Computed values

[DFT (r2SCAN)] added oxygen atom in amorphous NbN, averaged over the simulated samples (remark: not checked against measurements; a cell of the glass isn't fully settled; the settled glass's own saddles weren't calculated, which makes the barrier unsure; a learned potential made the glass): zero-point correction to the activation energy of permeation (from triplet O2 gas) = 0.02 eV
[r2SCAN on r2SCAN+rVV10 geometries] α-cristobalite SiO2(101) with 4.9 single silanols per nm², adsorbed product of the step O-SnMe(NMe2)2* + O3 → O-Sn(NMe2)2(OOOMe)* (earlier: SnMe(NMe2)3 binds at O-H and loses NMe2 as HNMe2), coverage 0.61 per nm² (remark: the product may have lower forms): ΔVL on adsorption with respect to the adsorbate-free substrate = -0.58 eV
[PBEsol ΔSCF on r2SCAN+rVV10 geometries] clean InP(110) surface, O atom (in H2O; bonded to 2 H, and to In of the surface; donating an H bond to O) of reacted H2O2 (split into O (on P) and H2O (on In)), coverage 0.68 × 10¹⁴ cm⁻² (remark: its lab check passed, but had no case like this; other products may be lower): EB(O 1s) (adsorbate-free surface E_vac = 0, calibrated to one experimental line) = 537.51 eV
[PBEsol ΔSCF on HSE06 geometries] SiO2 film on the Si(111) substrate, O atom (bonded to 2 Si at 1.62 to 1.64 Å with an angle of 153°; 1.9 Å from the defect's centre; 1.0 Å into the amorphous SiO2 from the interface) at a Si vacancy (charge -1; spin moment 1 μB; 0.9 Å into the Si from the interface) in a stack (remark: atoms' shifts narrowly missed their lab check; one small model of the interface; the mean of any spin-split line; the carrier is trapped on other atoms nearby): core-level shift (CLS) of O 1s from its mean binding energy inside the pristine (defect-free) amorphous SiO2 = -1.17 eV
[rev-vdW-DF2] Co diffusion along the coincidence interface of Cu(111) with two sheets of graphene, coincidence lattice of 12:13 surface meshes, azimuthal rotation 16.1°, graphene strained by -1.5% and -1.5% (remark: the same calculation in r2SCAN missed its lab check; an idealized interface): diffusion barrier of the Co_CuV_Cu pair along [-101] = 0.93 eV, diffusion barrier of the Co_CuV_Cu pair along [1-21] = 0.93 eV, Co interstitial/interstitialcy migration energy, [-101] direction = 0.53 eV, Co interstitial/interstitialcy migration energy, [1-21] direction = 0.53 eV
[DD-PBE0 on HSE06 geometries] beta-gallia, Fe-Zr pair (Fe_Ga–Zr_Ga), charge +1, spin 5/2, on the Ga site with 6 O at a mean 2.00 Å and the Ga site with 6 O at a mean 2.00 Å, about C1 symmetry, nucleus: O with 3 Ga at 1.87 to 2.09 Å and 1 Fe at 2.05 Å, 2.05 Å from the atom with the most spin: isotropic part of the ¹⁷O hyperfine tensor = -10.7 MHz, anisotropic ¹⁷O hyperfine coupling constant b (A∥ = a + 2b) = -2.90 MHz, ¹⁷O quadrupolar coupling constant CQ = -2.54 MHz, spin-up minus spin-down electron count in the atom's Voronoi cell = 0.090 electrons
[harmonic transition-state theory on rev-vdW-DF2] elementary step AlH3Cl* → AlH2Cl* + H* at the Al/Ru-terminated (110) surface of RuAl (remark: this method missed its lab check on barriers): base-10 logarithm of the per-site reverse rate constant in s⁻¹ at 300 °C and unit coverages = 3.1
[HSE06 on r2SCAN geometries] CdTe (F-43m) with As on 6.25% of the Te sites (9.0×10²⁰ cm⁻³), periodic array of neutral dopants, at the undoped r2SCAN+rVV10 lattice, no spin-orbit coupling (remark: not checked against measurements): EV − EF = 0.185 eV, height of the conduction-band minimum (CBM) above the Fermi energy = 1.604 eV